First-principles data

the gas-phase dissociative ionization e⁻ + TMCTS → C4H15O4Si4 (SMILES C[Si]1O[SiH](C)O[SiH](C)O[SiH](C)O1) + H⁺ + 2 e⁻ (parent molecule: 2,4,6,8-tetramethylcyclotetrasiloxane) was studied in ωB97M-V//ωB97X-D3(BJ) (remark: not checked against measurements), where its thermodynamic threshold energy at 0 K equals 17.55 eV.